DFT results

Formula	Symmetry	System	Method	Remark	Conduction band minimum below the vacuum level [eV]
monoclinic AuCsTe<sub>2</sub>Se	C2/c	(010)-oriented surface, 13.2 Å film	EV93	-	2.6
Ga<sub>2</sub>Cs<sub>2</sub>As<sub>2</sub>O	-	(110) thin film, about 8 Å thick (on the ordered crystal's own axes), with K for the outermost Cs	HSE	-	1.9
orthorhombic ZrKF<sub>5</sub>	Immm	(001)-oriented surface, 4.6 Å film	GGA-PBEsol	-	3.2
orthorhombic AlRbS<sub>2</sub>	Ama2	(110)-oriented surface, 10.5 Å film	N12	-	2.4
orthorhombic YFBr<sub>2</sub>	Immm	2D form, 4 layers	HSEsol	-	3.5
rhombohedral GaIn<sub>3</sub>AsSb<sub>3</sub>	R3m	(11-20)-oriented surface, 8.9 Å film	r²SCAN	-	3.8
cubic ThCs<sub>2</sub>I<sub>6</sub>	Fm-3m	(111)-oriented surface, 13.7 Å film	MVS	-	2.6
MoWSeTe<sub>3</sub>	-	neutral molybdenum-on-tungsten antisite defect in a sheet, 36-atom cell	r²SCAN	doubtful	4.0
orthorhombic HgCd<sub>2</sub>Te<sub>3</sub>	Pmn2<sub>1</sub>	(100)-oriented surface, 4.6 Å film	optB88-vdW	-	3.5
AgBS<sub>2</sub>	-	(100) thin film, about 13 Å thick (on the ordered crystal's own axes), with Te for the outermost S	SCAN+rVV10	-	4.1
Hf3ZrSe6Te2	Cm	sheet, 1 layer	HISS+SOC	-	4.8
rhombohedral MgTe	R-3m	2D form, 2 layers	HSE06+D3	-	2.9